Formula; System; Method; WF [eV]
Sc6Sn2O; (0001) film, about 10 Å thick (on the ordered crystal's own axes), with Y for the outermost Sc; PBEsol; 3.46